{"formula": "InGaZnO4 with an amorphous structure", "case": "In atom (neighbours O at 2.13, 2.18, 2.20 and 2.33 Å; nearest metal Zn at 3.07 Å; 2.33 Å from the defect) with the most spin in its sphere at an O vacancy with one H 2.5 Å away (charge 0; as H on metal; the missing O was bonded to 2 In and 2 Zn; the metals nearest to the vacant site are In at 2.3 Å, Zn at 2.4 Å, Zn at 2.4 Å, In at 2.8 Å and Zn at 2.9 Å)", "xc": "LAK on r2SCAN geometries", "remark": "not checked against measurements; a learned potential made the glass; it may ionize in a larger cell; the isotropic part lacks core polarization; this form is never the stable one in HSE06", "isotropic ¹¹⁵In hyperfine coupling [MHz]": 5445, "principal ¹¹⁵In hyperfine value (smallest in size) [MHz]": 5402, "principal ¹¹⁵In hyperfine value (middle in size) [MHz]": 5410, "principal ¹¹⁵In hyperfine value (largest in size) [MHz]": 5522}